CuInAl (Ima2, orthorhombic), Zn dopant on an Al site, dopant: Zn, 12.5%; DFT-r2SCAN; D(E) averaged from about 0.4 eV below to about 0.4 eV above EF 0.341 states/eV per atom
MgScZrIr (F-43m, cubic); vdW-DF2 (remark: doubtful: it includes the strain energy of another functional's geometry); formation energy -0.5 eV per atom